First-principles data

crystal, symmetry, case, theory, remark, result
Li4MgHg2Ge, R3m, "neutral Li-on-Hg antisite (14-fold site), 32-atom cell", DFT-PBEsol, -, "near-Fermi-level density of states (DOS, window half-width ≈ 0.4 eV) 0.261 states/eV per atom"
V2Nb2CN3, Imm2, -, DFT-r2SCAN, doubtful, "near-Fermi-level density of states (DOS, window half-width ≈ 0.4 eV) 0.423 states/eV per atom"
InGaSe3, -, sheet, rev-vdW-DF2, -, "near-Fermi-level density of states (DOS, window half-width ≈ 0.4 eV) 0.051 states/eV per atom"
Al3Ni2Co, P-3m1, -, DFT-PBE, -, "near-Fermi-level density of states (DOS, window half-width ≈ 0.4 eV) 0.584 states/eV per atom"
B2NAs, Pm, "neutral N_As center (site 1 of 3), periodic cell with 24 atoms", DFT-PBEsol, -, "near-Fermi-level density of states (DOS, window half-width ≈ 0.4 eV) 0.166 states/eV per atom"
AgAu3Cd4Sb4, P-43m, -, DFT-PBE, doubtful, "near-Fermi-level density of states (DOS, window half-width ≈ 0.4 eV) 0.348 states/eV per atom"
Ga2InBaNaP4, P-42m, -, DFT (LDA), doubtful, "near-Fermi-level density of states (DOS, window half-width ≈ 0.4 eV) 0.161 states/eV per atom"
Hf4CN3, C2/m, "Zr_Hf center (next to 1 C and 5 N), doped with 25% zirconium", DFT-PBEsol, -, "near-Fermi-level density of states (DOS, window half-width ≈ 0.4 eV) 0.268 states/eV per atom"
VMoS4, P-6m2, "Nb_Mo center, 1-in-4 replacement", DFT-PBE, -, "near-Fermi-level density of states (DOS, window half-width ≈ 0.4 eV) 0.387 states/eV per atom; spin polarization near the Fermi level -20.34 %; net spin magnetisation per cell 3.274 μB; largest local magnetic moment (spin contribution) 0.986 μB"
Zr2N, P4_2/mnm, -, LDA+SOC, -, "near-Fermi-level density of states (DOS, window half-width ≈ 0.4 eV) 0.539 states/eV per atom"
Ti4Zr4N5, P-4m2, -, rSCAN, -, "near-Fermi-level density of states (DOS, window half-width ≈ 0.4 eV) 0.569 states/eV per atom"
TiTaSi2, Pmmm, -, PW91, -, "near-Fermi-level density of states (DOS, window half-width ≈ 0.4 eV) 0.534 states/eV per atom; formation energy referenced to the Cmmm phases of TiSi and TaSi 0.153 meV per atom"
SnTiSe4, -, "Bi_Se center (next to 1 Sn and 2 Ti) in a sheet, doped with 12.5% bismuth", DFT-PBE, -, "near-Fermi-level density of states (DOS, window half-width ≈ 0.4 eV) 0.284 states/eV per atom"
NiFe7, Cmmm, "neutral Fe_Ni center, periodic cell with 32 atoms", PW91, -, "near-Fermi-level density of states (DOS, window half-width ≈ 0.4 eV) 1.074 states/eV per atom; spin polarization near the Fermi level 1.93 %; net spin magnetisation per cell 67.45 μB; largest local magnetic moment (spin contribution) 2.357 μB"
TaTiO4, Pmma, -, DFT-PBE, doubtful, "near-Fermi-level density of states (DOS, window half-width ≈ 0.4 eV) 0.323 states/eV per atom"
Bi6SrBa, P4/mmm, "Ca_Ba center, 1-in-4 replacement", DFT-PBEsol, -, "near-Fermi-level density of states (DOS, window half-width ≈ 0.4 eV) 0.536 states/eV per atom"